Computed values

## MgIn2SnAs4 (I-42m), (110) surface, ending in MgSnAs2 over In2As2, from the bulk band edges
r2SCAN+rVV10 results
IP: 5.21 eV

## cubic MgMo2O4 (magnesium molybdenum oxide) (Fd-3m), (100) face, terminated by a half-occupied layer of Mo2O4 over Mg
r2SCAN+U results
occupied surface-state level above the bulk VBM: 0.49 eV
offset of the empty surface band minimum below the bulk CBM: 1.10 eV
scalar surface stress ½ Tr f (positive if tensile): 0.4 N/m

## monoclinic CsVF4 (cesium vanadium fluoride) (P2/c), (10-1) face, terminated by 3 F over 2 V, from the bulk band edges
r2SCAN+U results
IP: 6.31 eV

## cubic Sc2O3 (Ia-3), F on O's site next to a vacancy of Sc
r2SCAN results
remark: the host may rearrange around F_O–v_Sc(+1)
(+/2−) defect level above the top of the valence band: 0.79 eV

## C20H12FeN8Pd (P-1), (001) surface, ending in C2N2 over FePd, from the bulk band edges
HSE06 results
EA: 3.64 eV

## tetragonal Ru3Si (ruthenium silicide) (P4/mmm), (102) face, terminated by Ru over RuSi
r2SCAN results
surface energy σ: 2.23 J m⁻²

## La0.875Y0.125VO4 (I41/amd), random solid solution
r2SCAN results
mean atomic volume: 15.0 Å3/atom

## Ca2MgCrN4 (Pmn21), (010) surface, ending in Ca2N2 over MgCr
r2SCAN results
outward displacement of the outermost N atoms relative to the slab centre: -0.06 angstrom
outward displacement of the outermost Ca atoms relative to the slab centre: -0.11 angstrom